crystal & symmetry & system & method & result \\
\hline
HfCrPt₆ & P4/mmm, #123 & Y replacing Hf, 1/4 substitution & PBEsol & length of lattice vector a 3.939 Å; lattice parameter c 7.877 Å; average distance from the impurity site to the 12 nearest atoms 2.847 Å; volumetric strain based on volume per atom 0.669 % \\
Mo₂CoNi₂Si₄ & P3̄m1, #164 & - & r2SCAN & length of lattice vector a 3.777 Å; lattice parameter c 10.07 Å; ρ 6.413 g/cc; average nearest-neighbour interatomic distance 2.339 Å; minimum interatomic distance 2.266 Å \\
Sn4Ge3Si5 & P3m1 & Al substituting for Si (site 5 of 5), 1 in 15 & r2SCAN & length of lattice vector a 4.146 Å; lattice parameter c 20.57 Å; average distance from the impurity site to the 4 nearest atoms 2.517 Å; volumetric strain based on volume per atom 0.226 % \\
SnGeSeTe & P3m1, #156 & - & r2SCAN & length of lattice vector a 4.205 Å; lattice parameter c 22.05 Å \\
NaF₃ & R3̄m, #166 & - & HSE06 & length of lattice vector a 3.665 Å; lattice parameter c 15.94 Å; ρ 2.149 g/cc; average nearest-neighbour interatomic distance 1.839 Å; minimum interatomic distance 1.675 Å \\
SnTe & Pnma, #62 & Pb replacing Sn, 1/16 substitution & r2SCAN+rVV10 & length of lattice vector a 12.25 Å; unit-cell parameter b 4.423 Å; lattice parameter c 4.779 Å; average distance from the impurity site to the 3 nearest atoms 3.069 Å; volumetric strain based on volume per atom 0.325 % \\
MgZn₃S₂Se₂ & R3m, #160 & - & r2SCAN & length of lattice vector a 3.945 Å; lattice parameter c 38.95 Å \\
Hg₃ZrS₂Cl₆ & P2₁/c, #14 & Cd replacing Hg (site 1 of 2), 1/6 substitution & PBEsol & length of lattice vector a 6.591 Å; unit-cell parameter b 7.357 Å; lattice parameter c 13.16 Å; average distance from the impurity site to the 2 nearest atoms 2.511 Å; volumetric strain based on volume per atom -2.022 % \\
InGa5Sb6 & R3 & - & r2SCAN & length of lattice vector a 7.569 Å; lattice parameter c 21.63 Å \\
CaLaIr & Pnma, #62 & - & r2SCAN & length of lattice vector a 8.173 Å; unit-cell parameter b 4.469 Å; lattice parameter c 8.804 Å \\
Cd2Hg2SeTe3 & Pm & - & r2SCAN & length of lattice vector a 7.901 Å; unit-cell parameter b 4.583 Å; lattice parameter c 7.925 Å \\
Au₇AgIn₂Sb₂ & C2/m, #12 & Bi replacing Sb, 1/4 substitution & r2SCAN & length of lattice vector a 5.710 Å; unit-cell parameter b 5.712 Å; lattice parameter c 16.80 Å; average distance from the impurity site to the 5 nearest atoms 2.855 Å; volumetric strain based on volume per atom 0.961 % \\
SrNi₂Al₉ & P6/mmm, #191 & Pd replacing Ni, 1/12 substitution & r2SCAN & length of lattice vector a 7.887 Å; lattice parameter c 3.928 Å; average distance from the impurity site to the 9 nearest atoms 2.543 Å; volumetric strain based on volume per atom 0.771 % \\
HfNi₆Sn & P4/mmm, #123 & Cd replacing Sn, 1/4 substitution & r2SCAN & length of lattice vector a 3.700 Å; lattice parameter c 7.333 Å; average distance from the impurity site to the 12 nearest atoms 2.618 Å; volumetric strain based on volume per atom -0.066 % \\
RbYTl₂Cl₆ & R3, #146 & - & PBEsol & length of lattice vector a 7.727 Å; lattice parameter c 19.63 Å \\
Ga2TeS5 & P1 & - & r2SCAN & length of lattice vector a 6.350 Å; unit-cell parameter b 6.398 Å \\